Computed values

orthorhombic IrYSi (Pnma, orthorhombic), neutral V_Si center, 24-atom cell, from the pure elements by PET-OMAD-S (machine-learned potential) -> defect formation energy 3.1 eV
tetragonal ordered AmAs0.5P0.5 (P4/mmm, tetragonal) by DFT-r2SCAN -> bulk modulus 65 GPa